crystal  symmetry  case  measured  theory  remark  result
ordered CrP0.5As0.5(100) slab  Pmn2_1  9.3 Å film  -  PBE  doubtful  work function 4.28 eV
ordered W0.5Mo0.5Se2  -  isolated sheet  -  r²SCAN  -  EA 3.72 eV
α-SnS  Pnma  (110) surface, 7.6 Å film  bulk SnS (orthorhombic, Pnma): band gap = 1.1 eV (approximate)  PBE  -  calculated electronic band gap 1.10 eV
orthorhombic CaTiO3  Pnma  (001) surface, 5.3 Å film  -  HSE06  -  ionization potential 7.05 eV
PtCoNi6  P4/mmm  -  -  PBE  -  magnetic moment 0.78 μB/atom
Zr3ScB2C4  Amm2  -  -  PET-OMAD-S (machine-learned potential)  -  Voigt–Reuss–Hill shear modulus 96.03 GPa; aggregate Young's modulus Y (VRH) 243.6 GPa; highest Γ-point phonon frequency of the simulation cell 1255 cm-1; formation energy referenced to the I4/mmm phases of Sc2BC2 and Zr2BC2 -9.410 meV/atom; Poisson's ratio (Voigt–Reuss–Hill average) 0.268; isotropic aggregate VP 7.383 km/s
cubic Laves phase ScNi2  -  -  -  LDA  -  DOS within ~0.4 eV of EF 0.833 states/eV per atom
Mg2Cd2Zn2SO5  Cm  -  -  SevenNet-l3i5 (machine-learned potential)  -  bulk modulus K 93 GPa
SnTaVS6  P312  sheet, 2 layers  -  PBE+D3(BJ)  -  mean layer spacing 5.536 Å
ordered TaAs0.5P0.5(010) slab  Imm2  8.4 Å film  -  r²SCAN  -  work function 4.79 eV
LaYHf2O7  Imma  neutral vacancy on the oxygen sublattice (V_O) (site 3 of 4), 44-atom cell  -  PBEsol  -  max. displacement of host atoms 0.228 Å
RuIrGe2(010) slab  Pmn2_1  17.6 Å film  -  PBE  doubtful: it includes the strain energy of another functional's geometry  surface energy γ 2.07 J/m^2
ordered Si2.5Ge0.5SnC  Imm2  -  -  PBE  doubtful: it includes the strain energy of another functional's geometry  formation energy referenced to the Imm2 phases of Si5Ge3Sn2 and Si5C3Sn2 -38.54 meV/atom
CuO(101) slab  P4_2/mmc  10.3 Å film  -  PBE  -  nearest-neighbor distance averaged over all atoms 1.900 Å; film thickness measured between the outermost atomic centers 8.748 Å; minimum atomic pair distance r_min 1.846 Å
ordered Hf0.5Ti0.5Si(010) slab  P2_1/m  9.3 Å film  -  MACE-MPA-0 (machine-learned potential)  -  surface energy γ 1.86 J/m^2
ordered SnS1.4Se0.6  -  isolated sheet  -  HSE03  doubtful  ionization potential 6.66 eV
L12 AuPd3(111) slab  Pm-3m  6.8 Å film  -  PBE  -  work function 5.31 eV
2H-TaS2  P63/mmc  sheet, 5 layers  -  LDA  -  DOS within ~0.2 eV of EF 0.758 states/eV per atom
Ru5Cu2Al7  P4/mmm  germanium replacing aluminum (Ge_Al) (site 2 of 4), 14.3% Ge  -  WC  -  DOS within ~0.4 eV of EF 0.436 states/eV per atom
Au(001) slab  Fm-3m  12.2 Å film  Au (fcc, Fm-3m): mean surface energy = 1.4 J/m²  SevenNet-0 (machine-learned potential)  -  surface energy γ 0.91 J/m^2
NbMoS4  Cm  isolated sheet, 1 layer  -  revPBE  doubtful: it includes the strain energy of another functional's geometry  formation energy from the elements -0.90 eV per atom
Mg2CdZn3O6  P3m1  -  -  PBEsol  -  calculated widest gap in the density of states around EF 1.206 eV; calculated ε(lowest unoccupied) − ε(highest occupied) 1.206 eV
TiAlAs(010) slab  Fdd2  8.9 Å film  -  r²SCAN+rVV10  -  calculated electronic band gap 0.00 eV
ordered GaSe0.5S0.5  P6_3mc  phosphorus replacing sulfur (P_S), under -1.5% of biaxial strain in the (0001) plane, 1 in 8  -  PBE+D3(BJ)  doubtful: the moment doesn't fit the electron count, so bands are partly filled on this k-mesh  cell spin magnetic moment 0.556 μB; maximum atom-resolved spin moment 0.064 μB
Na2TaNbO6  R3  -  -  PBEsol  -  CBM effective mass 0.61 m0
ordered WGe0.5Si1.5(010) slab  Cmmm  4.0 Å film  -  PET-OMAD-S (machine-learned potential)  -  surface energy γ 2.21 J/m^2
thortveitite-type Cd2V2O7(110) slab  -  11.1 Å film  -  PBE  -  EA 4.60 eV
ordered Si0.5Sn0.25Ge0.25  P2_1/m  -  -  PBEsol  -  volumetric mass density 4.288 g/cm^3; nearest-neighbor distance averaged over all atoms 2.432 Å; a 7.073 Å; cell parameter along the b axis 4.076 Å; cell length c 13.50 Å; β angle of the conventional unit cell 99.92 °
ordered Cd0.5Mg0.5Te(11-20) slab  P3m1  6.9 Å film  -  r²SCAN  -  ionization potential 5.88 eV
ordered PbSe0.5Te0.5(110) slab  Pmc2_1  6.3 Å film  -  PBE  -  EA 3.46 eV
ordered In0.25Al0.75N  P3m1  -  -  PBEsol  -  calculated widest gap in the density of states around EF 1.378 eV; calculated ε(lowest unoccupied) − ε(highest occupied) 1.378 eV
GeSiO4  Cmmm  (100) surface, 12.1 Å film  -  HSE06@PBE  -  ionization potential 9.44 eV